DFT results

VASP (PBE) predicts that ⅓ H + ⅓ NC + ⅓ OH on the C face of 3C-SiC(111) has an energy of grafting of 0.846 eV per site, an E_vac − E_VBM of 7.86 eV and an electron affinity of 6.52 eV.
DFT (PBEsol) predicts that F on diamond (111) has an energy of grafting of 1.27 eV per site.
VASP (PBE) predicts that −1% strained Si(111) with a mixed 2:1 F/OH termination has an energy of grafting of -0.739 eV per site and an E_vac − E_VBM of 5.69 eV.
VASP (PBE) predicts that ⅔ I + ⅓ H on Si(111) at +0.5% strain has an energy of grafting of -0.369 eV per site.
VASP (PBE) predicts that the C-terminated 3C-SiC(111) surface functionalized with a 1:1:1 CN/F/N monolayer at a strain of −0.5% has an energy of grafting of 0.310 eV per site.
Our DFT code (LDA) gives −2% strained Si(111) with a mixed 2:1 I/CN termination an energy of grafting of -0.483 eV per site and an electron affinity of 5.62 eV.
VASP (PBE) predicts that ⅓ Br + ⅓ CH3 + ⅓ H on Si(111) at −2% strain has an energy of grafting of -0.122 eV per site and an electron affinity of 4.22 eV.
DFT (PBEsol) gives ⅓ CN + ⅓ F + ⅓ P on the C face of 3C-SiC(111) at −1% strain an energy of grafting of 0.595 eV per site.